* Y4B3 [Pmmm]: r2SCAN (remark: the magnetic order is undecided) maximum on-site magnetic moment 0.44 Bohr magnetons, saturation magnetic polarisation J$_{s}$ 0.01 T, absolute value of the spin polarization at E$_{F}$ 2 %, energy of the lowest non-ferromagnetic order relative to the ferromagnetic state -2 meV per magnetic atom
* Sc2GeTe [R-3m]: r2SCAN K$_{0}$ 72 GPa
* TiPtBiO$_{6}$ [P2$_{1}$/c]: r2SCAN+rVV10 net magnetization 0.00 Bohr magnetons per atom
* CrHfTiO7 [R-3]: r2SCAN+rVV10 volumetric mass density 5.04 g/cc, E$_{compound}$ − E$_{competing}$ phases 30 meV per atom, cohesion energy 6.35 eV per atom
* CrAl4C4 [P21/m]: PBEsol net magnetization 0.00 Bohr magnetons per atom
* CuBaO$_{2}$ [Cmcm]: r2SCAN+U formation energy per atom -1.88 eV per atom
* Mg$_{3}$Sr$_{2}$O$_{5}$ [P$\bar{1}$]: r2SCAN calculated band gap 3.40 eV
* Ni$_{2}$FeRe [Pmma]: r2SCAN net magnetization 0.00 Bohr magnetons per atom
* CuVSi$_{2}$ [P4/nmm]: r2SCAN cell volume per atom 12.5 Å3/atom
* Sc$_{2}$Mn$_{2}$S$_{5}$ [P2/c]: r2SCAN+rVV10 net magnetization 0.00 Bohr magnetons per atom
* WMg$_{2}$Se$_{5}$ [P1]: r2SCAN+rVV10 volumetric mass density 5.73 g/cc, E$_{compound}$ − E$_{competing}$ phases 57 meV per atom, cohesion energy 4.11 eV per atom
* Os$_{3}$La$_{3}$O$_{11}$ [Pn$\bar{3}$]: r2SCAN volumetric mass density 9.19 g/cc, E$_{compound}$ − E$_{competing}$ phases 34 meV per atom, cohesion energy 6.29 eV per atom, density of states at the Fermi level 0.08 per eV per atom
* V$_{2}$BaO$_{2}$F$_{8}$ [P622], no spin: HSE06 formation energy per atom -3.15 eV per atom
* FeKO$_{2}$ [I$\bar{4}$2d], (102)-oriented surface: r2SCAN surface energy 1.06 J/m^2
* Zn$_{3}$Ni$_{6}$Co$_{2}$Mg$_{5}$ [R$\bar{3}$m], double counting: fixed, bands: pbesol, kelvin: 600: PBEsol+DMFT at 600 K with a fixed double counting magnetic-ion contribution to the states at the poorer edge of the DMFT gap (0 if there is no gap or a wide band sets it) 0.00 %
* AuSr$_{3}$PO$_{2}$ [Pmm2]: r2SCAN volumetric mass density 6.20 g/cc, E$_{compound}$ − E$_{competing}$ phases 113 meV per atom, cohesion energy 4.59 eV per atom, density of states at the Fermi level 0.06 per eV per atom
* RuCrSbO$_{7}$ [P1]: r2SCAN+U+rVV10 formation energy per atom -1.55 eV per atom
* In$_{3}$AsS$_{6}$ [Cm]: r2SCAN+rVV10 cell volume per atom 22.9 Å3/atom
* AlFeCu$_{2}$Te$_{4}$ [P$\bar{4}$m2], (100)-oriented surface: r2SCAN surface energy 0.36 J/m^2
* Ti$_{3}$ScMg$_{2}$S$_{8}$ [R$\bar{3}$m], double counting: fixed, bands: r2scan, kelvin: 600: r2SCAN+DMFT at 600 K with a fixed double counting magnetic-ion contribution to the states at the poorer edge of the DMFT gap (0 if there is no gap or a wide band sets it) 0.00 %
* CdSrFr$_{2}$At$_{6}$ [P2$_{1}$/c]: r2SCAN+rVV10 cell volume per atom 49.0 Å3/atom
* Tc$_{2}$CrLiO$_{6}$ [R3]: r2SCAN linear response, Monte Carlo linear-response Curie temperature T$_{C}$ 442 K
* Ti3OsIr [P4mm]: r2SCAN, harmonic r2SCAN wavenumber of the lowest Γ-point optical phonon (negative when imaginary) 65 cm-1, highest optical phonon frequency at the Gamma point calculated with r2SCAN without LO/TO splitting 378 cm-1, r2SCAN frequency of the softest cell-doubling mode (imaginary shown as negative) 32 cm-1, softest unstable phonon frequency calculated with the r2SCAN functional (negative, or 0 if there is none) 0 cm-1, maximum phonon wavenumber at the r2SCAN level 380 cm-1, first moment of the normalized r2SCAN phonon density of states 212 cm-1
* Mn$_{3}$ZnTe$_{4}$ [P4/nmm]: r2SCAN+rVV10 maximum on-site magnetic moment 4.17 Bohr magnetons, saturation magnetic polarisation J$_{s}$ 0.00 T, energy of the lowest non-ferromagnetic order relative to the ferromagnetic state -365 meV per magnetic atom